r²SCAN+rVV10 gives tetragonal BiGa3Hg3Li (space group No. 99) a density of states within about 0.2 eV of the Fermi level of 0.354 states/eV per atom.
LDA predicts that tetragonal IrWO6 (space group No. 123) (-0.5% biaxial strain in the (100) plane) has a density of states within about 0.2 eV of the Fermi level of 0.394 states/eV per atom.